When HfGa$_2$ (Cmcm) is calculated with DFT (LDA), the heat of formation is -0.43 eV/atom.
We ran PET-OMAD-S (machine-learned potential) on Cd$_2$BeS$_2$Te (P3m1) and found that its heat of formation is -0.43 eV/atom.
When Ga$_3$Al$_2$AsSb$_4$ (Imm2) is calculated with optB88-vdW (remark: doubtful: it includes the strain energy of another functional's geometry), the heat of formation is -0.23 eV/atom.
When ordered Na$_{0.75}$Li$_{1.25}$S (Pm) is calculated with r²SCAN+D3(BJ)-ATM, the heat of formation is -1.41 eV/atom.
When Mg$_3$Rh$_2$Cu (P4/mmm) is calculated with DFT-r2SCAN, the heat of formation is -0.37 eV/atom.
We ran r²SCAN+D3(BJ) on ordered V$_2$Te$_{0.75}$Se$_{0.25}$ (I4mm) and found that its heat of formation is -0.26 eV/atom.
We ran PET-MAD-S 1.6 (machine-learned potential) on Al$_2$SiS (I-42d) and found that its heat of formation is -0.44 eV/atom.
We ran AM05 on SrNi$_2$Al$_3$ (P6/mmm) and found that its heat of formation is -0.37 eV/atom.
We ran PET-OMat-S (machine-learned potential) on Hg$_3$In$_3$As$_2$PSe$_3$ (Cm) and found that its heat of formation is -0.23 eV/atom.
We ran DFT-r2SCAN on RbAgZrF6 (P312) and found that its heat of formation is -3.19 eV/atom.
When Ti$_2$AgB$_2$ (Cmmm) is calculated with RPA@r²SCAN, the heat of formation is -0.56 eV/atom.
We ran DFT-r2SCAN on VTi$_3$C$_4$ (I4/mmm) and found that its heat of formation is -0.93 eV/atom.